DFT results

[r²SCAN] CsTi₃Bi₃ in Immm: shear modulus G = 9 GPa, elastic modulus = 23 GPa
[r2SCAN+rVV10] MgV₂Se₄ in Cm: largest site-resolved magnetic moment = 1.91 μB, spontaneous magnetization = 0.33 T, Fermi-level spin polarization magnitude = 100 %, magnetic energy difference ΔE = E_other − E_FM (lowest-energy other order) = 15 meV per magnetic atom
[r²SCAN] ScMo2N3 in C2/m: E_f = -1.1 eV atom⁻¹
[r²SCAN] Mg₂Fe₂Re₂O₉ in P3̄c1: shear modulus G = 79 GPa, elastic modulus = 209 GPa
[QSGW] thallium orthosilicate in I4₁/a: calculated energy band gap = 4.8 eV
[r2SCAN+U+rVV10] CoThCl₆ in P2₁/c (remark: the magnetic order is undecided): net magnetization = 0.4 μB/atom
[r²SCAN] Na₄SrLa₃V₆W₂O₂₄ in C2: E_f = -2.8 eV atom⁻¹
[r²SCAN] Au₄ZrO₄ in P2₁: calculated energy band gap = 0.0 eV
[r2SCAN+rVV10] NiTiTe₂ in P3̄m1: E_f = -0.5 eV atom⁻¹
[r²SCAN] LiZr₈CoPd₈Pb₈ in P4̄2m: density = 10.07 g/cc, cohesive energy (E_coh) = 4.66 eV atom⁻¹, density of states at the Fermi energy = 0.279 per eV per atom
[r²SCAN] TmCrGe in P6̄m2: mean atomic volume = 20 A^3/atom
[r²SCAN] β-PdBi₂: bulk modulus = 52 GPa
[r²SCAN] Mg₃MoN₄ in P6̄2m: density = 4.52 g/cc, decomposition energy ΔE_d (compound minus competing phases) = 278 meV atom⁻¹, cohesive energy (E_coh) = 4.46 eV atom⁻¹, density of states at the Fermi energy = 0.13 per eV per atom
[r²SCAN] GaSi in P3̄m1: net magnetization = 0.0 μB/atom
[r2SCAN+rVV10] ordered SnTe₀.₂₅S₀.₇₅(211) surface in Pm3̄m: work function φ = 4.3 eV
[G0W0 with the Bethe-Salpeter equation (from r2SCAN)] thorium nitride iodide in Pmmn (remark: estimated for the indirect exciton, with the direct one at 4.34 eV): calculated E_g^opt (G0W0+BSE) = 4.05 eV
[r²SCAN] K₆PbMgSc₄S₁₂(021) surface in P2/m (remark: may be polar): surface energy per unit area = 0.4 J/m²
[r2SCAN+DMFT at 600 K with a fixed double counting] FePdAs₃Se in P2₁, double counting: fixed, bands: r2scan, kelvin: 600: share of the density of states projected onto magnetic ions at the poorer gap edge in dynamical mean-field theory (0 if there is no gap or a wide band sets it) = 0.00 %
[r2SCAN+U+rVV10] Ga₂SnVO₄ in P1: mean atomic volume = 13 A^3/atom
[r2SCAN+U] SrLaFeTcO₆ in P4/mmm: largest site-resolved magnetic moment = 3.84 μB, spontaneous magnetization = 0.00 T, magnetic energy difference ΔE = E_other − E_FM (lowest-energy other order) = -342 meV per magnetic atom
[r²SCAN] ordered Sn₀.₅Ge₀.₅P₂ in Pbam: density = 3.58 g/cc, decomposition energy ΔE_d (compound minus competing phases) = 79 meV atom⁻¹, cohesive energy (E_coh) = 3.40 eV atom⁻¹
[r²SCAN] PdPtZn₂ in P4/mmm: mean atomic volume = 14 A^3/atom
[r²SCAN] Ca2Fe2TaN5 in Pca21: largest site-resolved magnetic moment = 3.35 μB, spontaneous magnetization = 0.00 T
[r2SCAN+rVV10] MnCuZnP₂ in Pm: net magnetization = 0.0 μB/atom